DFT results

LDA gives tetragonal LaCo₂Ag [#123] a heat of formation of 0.3 eV atom⁻¹.
r2SCAN predicts that hexagonal SiGe [#187] (+0.5% (0001) biaxial strain) has an atomic volume of 21 Å³/atom.
PET-OMat-S (machine-learned potential) gives monoclinic Mg₂CoZn₂Hg [#12] a lowest zone-center optical phonon frequency (negative if imaginary) of 36.44 cm-1.
r2SCAN gives orthorhombic NbPdGa [#42] an atomic volume of 16 Å³/atom.